* Zr₃Ti₁₀Mo₂N₁₅ (P1), close pair: DFT-LDA (remark: doubtful: it includes the strain energy of another functional's geometry) defect pairing energy (negative when pairing is favourable) 0.112 eV
* AlGe10Si (P1), far pair: WC (remark: doubtful: it includes the strain energy of another functional's geometry) defect pairing energy (negative when pairing is favourable) 0.129 eV